{"formula": "Ru(dmbd)(CO)2 adsorbed on Al/Ru-terminated RuAl(110)", "case": "dmbd: 2,3-dimethylbutadiene", "xc": "rev-vdW-DF2", "shortest Ru-Al distance (adsorbate Ru, surface Al) [Å]": 2.59, "shortest Ru-Ru bond length at the adsorbate/surface interface [Å]": 2.68, "shortest C-Ru distance (adsorbate C, surface Ru) [Å]": 2.10, "shortest H-Ru distance (adsorbate H, surface Ru) [Å]": 2.01, "shortest C-Al distance (adsorbate C, surface Al) [Å]": 2.32, "shortest O-Ru distance (adsorbate O, surface Ru) [Å]": 2.24}